CaZn<sub>2</sub>N<sub>2</sub> (I4/mmm); r2SCAN; crystal density: 5.18 g/cm3; cohesive energy of the solid: 3.16 eV per atom
sodium periodate (NaIO<sub>4</sub>) (P2<sub>1</sub>2<sub>1</sub>2); r2SCAN; crystal density: 4.73 g/cm3; ΔE vs. competing phases: 231 meV per atom; cohesive energy of the solid: 2.85 eV per atom; vs experiment: NaIO4 (tetragonal, I41/a): density 4.12 g/cm³ (single crystal)
ZrTiSb (I4/mmm); PBE; crystal density: 6.97 g/cm3; ΔE vs. competing phases: -75 meV per atom; cohesive energy of the solid: 5.36 eV per atom; D(E<sub>F</sub>): 0.60 per eV per atom
CaFeF<sub>6</sub> (Cc); r2SCAN+U; crystal density: 3.16 g/cm3; ΔE vs. competing phases: 19 meV per atom
trigonal strontium digermanide; PBE; crystal density: 4.96 g/cm3; ΔE vs. competing phases: -37 meV per atom; cohesive energy of the solid: 3.52 eV per atom; D(E<sub>F</sub>): 0.14 per eV per atom
copper oxyselenite (Cu<sub>2</sub>O(SeO<sub>3</sub>)) (C2/m); r2SCAN; crystal density: 4.83 g/cm3; ΔE vs. competing phases: 32 meV per atom; cohesive energy of the solid: 3.85 eV per atom
Co13Ni10B6 (Fm-3m); r2SCAN; crystal density: 8.45 g/cm3; ΔE vs. competing phases: 58 meV per atom; cohesive energy of the solid: 5.11 eV per atom; D(E<sub>F</sub>): 0.95 per eV per atom
potassium tetrafluoromanganate(II) (K<sub>2</sub>MnF<sub>4</sub>) (I4/mmm); r2SCAN+U; crystal density: 3.02 g/cm3; ΔE vs. competing phases: 0 meV per atom; vs experiment: density 3 g/cm³ (K2NiF4 type, pycnometry)
MgSe2 (Pnnm); r2SCAN+rVV10; crystal density: 4.40 g/cm3; ΔE vs. competing phases: 44 meV per atom; cohesive energy of the solid: 3.37 eV per atom
Zr<sub>2</sub>Pt<sub>3</sub>Zn (P4/mmm); r2SCAN; crystal density: 13.35 g/cm3; ΔE vs. competing phases: 136 meV per atom; cohesive energy of the solid: 5.90 eV per atom; D(E<sub>F</sub>): 0.52 per eV per atom
NbRh2Zn (Fm-3m); r2SCAN; crystal density: 10.31 g/cm3; ΔE vs. competing phases: 54 meV per atom; cohesive energy of the solid: 5.22 eV per atom; D(E<sub>F</sub>): 0.72 per eV per atom
NaPtAs (P4/nmm); r2SCAN; crystal density: 7.72 g/cm3; cohesive energy of the solid: 3.64 eV per atom; D(E<sub>F</sub>): 0.54 per eV per atom